{"formula": "SnZrRu2", "sg": "Fm-3m", "xc": "PBE", "theoretical density [g/cm^3]": 10.10, "energy relative to competing phases [meV/atom]": -178, "atomization energy per atom [eV per atom]": 6.29, "density of states at the Fermi energy [per eV per atom]": 0.05}
{"formula": "ZrNH", "sg": "Cmce", "xc": "r2SCAN", "theoretical density [g/cm^3]": 4.45, "energy relative to competing phases [meV/atom]": 87, "atomization energy per atom [eV per atom]": 5.48}
{"formula": "MoGaF4", "sg": "I41md", "xc": "r²SCAN+U", "theoretical density [g/cm^3]": 4.13, "energy relative to competing phases [meV/atom]": 254}
{"formula": "Mg2B2O5", "sg": "P-1", "xc": "r2SCAN", "theoretical density [g/cm^3]": 2.92, "energy relative to competing phases [meV/atom]": -21, "atomization energy per atom [eV per atom]": 6.18, "lab value": "density 2.92 g/cm³ (triclinic)"}
{"formula": "MgTaB4", "sg": "P6/mmm", "xc": "PBE", "theoretical density [g/cm^3]": 7.28, "atomization energy per atom [eV per atom]": 6.23, "density of states at the Fermi energy [per eV per atom]": 0.29}
{"formula": "CsPbI3", "sg": "P21/m", "xc": "r²SCAN+rVV10", "theoretical density [g/cm^3]": 5.04, "energy relative to competing phases [meV/atom]": 56, "atomization energy per atom [eV per atom]": 2.79}
{"formula": "YTl5S4", "sg": "R3m", "xc": "r²SCAN+rVV10", "theoretical density [g/cm^3]": 7.28, "atomization energy per atom [eV per atom]": 3.74, "density of states at the Fermi energy [per eV per atom]": 0.113}
{"formula": "Ruddlesden-Popper FeSr2O4", "xc": "r²SCAN+U+rVV10", "theoretical density [g/cm^3]": 5.36, "energy relative to competing phases [meV/atom]": -20, "density of states at the Fermi energy [per eV per atom]": 0.09}
{"formula": "TlF", "sg": "Fm-3m", "xc": "r2SCAN", "theoretical density [g/cm^3]": 8.60, "energy relative to competing phases [meV/atom]": 61, "atomization energy per atom [eV per atom]": 3.30, "lab value": "TlF (Pbcm): density 8.23 g/cm³ (277 K), cohesive energy 582 kJ/mol (heats of formation)"}
{"formula": "Al3ZrC3", "sg": "R3m", "xc": "r2SCAN", "theoretical density [g/cm^3]": 4.21, "energy relative to competing phases [meV/atom]": 68, "atomization energy per atom [eV per atom]": 6.01, "density of states at the Fermi energy [per eV per atom]": 0.15}
{"formula": "Fe3RhN4", "sg": "I-42m", "xc": "r2SCAN", "theoretical density [g/cm^3]": 6.91, "energy relative to competing phases [meV/atom]": 200, "atomization energy per atom [eV per atom]": 4.76, "density of states at the Fermi energy [per eV per atom]": 0.31}
{"formula": "Bi5TiLa3", "sg": "P63/mcm", "xc": "PBE", "theoretical density [g/cm^3]": 9.21, "energy relative to competing phases [meV/atom]": -35, "atomization energy per atom [eV per atom]": 4.20, "density of states at the Fermi energy [per eV per atom]": 0.34}
{"formula": "Hg2CuCs2O4", "sg": "P2/m", "xc": "r²SCAN+rVV10", "theoretical density [g/cm^3]": 6.93, "atomization energy per atom [eV per atom]": 2.99}
{"formula": "Hg3K", "sg": "Fm-3m", "case": "no spin", "xc": "r2SCAN", "theoretical density [g/cm^3]": 9.02, "atomization energy per atom [eV per atom]": 0.79, "density of states at the Fermi energy [per eV per atom]": 0.39}
{"formula": "Cu2Zr7Te2", "sg": "C2/m", "case": "no spin", "xc": "r2SCAN", "theoretical density [g/cm^3]": 7.38, "atomization energy per atom [eV per atom]": 5.17, "density of states at the Fermi energy [per eV per atom]": 1.042}
{"formula": "GdCuO2", "sg": "R-3m", "xc": "PBE", "theoretical density [g/cm^3]": 6.42, "energy relative to competing phases [meV/atom]": -4, "atomization energy per atom [eV per atom]": 5.68}
{"formula": "Ni3Hf3Sb4", "sg": "R3m", "xc": "r²SCAN+rVV10", "theoretical density [g/cm^3]": 9.30, "energy relative to competing phases [meV/atom]": 107, "atomization energy per atom [eV per atom]": 5.14, "density of states at the Fermi energy [per eV per atom]": 0.30}
{"formula": "rock-salt gadolinium arsenide", "xc": "PBE", "theoretical density [g/cm^3]": 7.54, "energy relative to competing phases [meV/atom]": -333, "atomization energy per atom [eV per atom]": 4.87, "density of states at the Fermi energy [per eV per atom]": 0.09}
{"formula": "AuKTe", "sg": "P-6m2", "xc": "r2SCAN", "theoretical density [g/cm^3]": 6.36, "energy relative to competing phases [meV/atom]": 8, "density of states at the Fermi energy [per eV per atom]": 0.03}
{"formula": "Ti2SbS", "sg": "P63/mmc", "xc": "PBE", "theoretical density [g/cm^3]": 5.80, "energy relative to competing phases [meV/atom]": 24, "atomization energy per atom [eV per atom]": 5.05, "density of states at the Fermi energy [per eV per atom]": 0.61}
{"formula": "CoBr2", "sg": "P-3m1", "xc": "r²SCAN+rVV10", "theoretical density [g/cm^3]": 5.00, "energy relative to competing phases [meV/atom]": -182, "atomization energy per atom [eV per atom]": 3.28, "lab value": "density 4.909 g/cm³ (hexagonal, 298 K), cohesive energy 3.1 eV per atom"}
{"formula": "FeMn4P3", "sg": "P6322", "xc": "PBE", "theoretical density [g/cm^3]": 6.87, "energy relative to competing phases [meV/atom]": 135, "atomization energy per atom [eV per atom]": 4.30, "density of states at the Fermi energy [per eV per atom]": 0.78}
{"formula": "In5Ru4Np3", "sg": "P4/mmm", "xc": "PBE", "theoretical density [g/cm^3]": 11.35, "energy relative to competing phases [meV/atom]": 101, "atomization energy per atom [eV per atom]": 4.51, "density of states at the Fermi energy [per eV per atom]": 1.07}
{"formula": "ZnPmSbO", "sg": "P4/nmm", "xc": "PBEsol", "theoretical density [g/cm^3]": 7.27}
{"formula": "Ca3TeO6 (calcium orthotellurate)", "sg": "R-3", "xc": "r2SCAN", "theoretical density [g/cm^3]": 4.06, "atomization energy per atom [eV per atom]": 5.18}
{"formula": "cobaltkieserite (CoSO4·H2O)", "xc": "r²SCAN+U", "theoretical density [g/cm^3]": 3.24, "energy relative to competing phases [meV/atom]": -24, "lab value": "density 3.13 g/cm³"}
{"formula": "PtCs2P2", "sg": "Cmcm", "xc": "r2SCAN", "theoretical density [g/cm^3]": 5.37, "energy relative to competing phases [meV/atom]": -23, "atomization energy per atom [eV per atom]": 3.45}
{"formula": "MnBi2O6", "sg": "P42/mnm", "xc": "r²SCAN+U", "theoretical density [g/cm^3]": 8.05, "density of states at the Fermi energy [per eV per atom]": 0.156}
{"formula": "TaAgCl8", "sg": "P2/c", "xc": "r²SCAN+rVV10", "theoretical density [g/cm^3]": 3.74, "energy relative to competing phases [meV/atom]": 49, "atomization energy per atom [eV per atom]": 3.34}
{"formula": "Sb (antimony)", "sg": "Imma", "xc": "r²SCAN+rVV10", "theoretical density [g/cm^3]": 6.64, "energy relative to competing phases [meV/atom]": 5, "atomization energy per atom [eV per atom]": 2.79, "density of states at the Fermi energy [per eV per atom]": 0.08, "lab value": "Sb (R-3m): cohesive energy 264.4 kJ/mol; Sb (hexagonal, R-3m): density 6.69 g/cm³ (293 K)"}
{"formula": "MnCuKS2", "sg": "I-4m2", "xc": "PBE", "theoretical density [g/cm^3]": 3.59, "energy relative to competing phases [meV/atom]": 4, "atomization energy per atom [eV per atom]": 3.66}
{"formula": "CoSbF8", "sg": "P-1", "xc": "r²SCAN+U", "theoretical density [g/cm^3]": 4.07, "energy relative to competing phases [meV/atom]": 15}